DFT results

Formula	Symmetry	System	experiment	Functional	Remark	Result
Mg6GaSb	Pmm2	neutral Mg-on-Sb antisite, 32-atom cell, from the pure elements	-	rSCAN	doubtful: it includes the strain energy of another functional's geometry	formation energy E_f 0.50 eV
I1 P1 W1	P6_3mc	nanosheet, 3 layers thick	-	DFT (LDA)	-	DOS within ~0.2 eV of EF 0.379 states/eV per atom
C3 Ta2 Zr1	P-3m1	neutral Ta antisite on the Zr site, 24-atom supercell, referenced to the pure elements	-	DFT-PBEsol	-	formation energy E_f 0.76 eV
Al1 Ga1 Mg1 O4	Imma	Bi at the Mg position, 1 in every 4 substituted	-	revTPSS	doubtful	cell spin magnetic moment 0.462 Bohr magnetons; maximum local spin moment 0.184 Bohr magnetons
Cd1 Mn1 Te2	Cm	neutral Te self-interstitial, cell size N_atoms = 32	-	DFT (LDA)	-	cell spin magnetic moment 0.000 Bohr magnetons; maximum local spin moment 4.443 Bohr magnetons
marcasite-type ruthenium diarsenide	Pnnm	neutral missing Ru atom, supercell of 24 atoms, under ruthenium-rich conditions	-	DFT-PBE	-	formation energy E_f 2.86 eV
zinc-blende aluminum phosphide	F-43m	(110) face, film 11.6 angstroms in thickness	-	DFT-PBEsol	-	surface formation energy 0.99 J m-2
ordered Mg0.25Zn0.75O	P3m1	(11-20) face, film 6.5 angstroms in thickness	-	HSE06@PBE	-	ionization potential (IP) 7.40 eV
anatase-type ZrO2	I41/amd	(110) surface, 7.1 Å film	ZrO2 (phase not stated): electron affinity = 2.5 eV	DFT-PBEsol	-	EA 2.64 eV
ordered InSe0.5S0.5	Pmn2_1	-	-	DFT-PBEsol	-	compression modulus 32 GPa
ordered In0.8Al0.2P	Imm2	-	-	PET-OMAD-S (machine-learned potential)	-	volume 24.3 A^3/atom
Fe1 O6 Pt1 Sr2	P4/mmm	-	-	PBE+U	-	DOS within ~0.4 eV of EF 0.435 states/eV per atom; spin polarisation of the electronic states near the Fermi level -11.67 %; maximum local spin moment 3.956 Bohr magnetons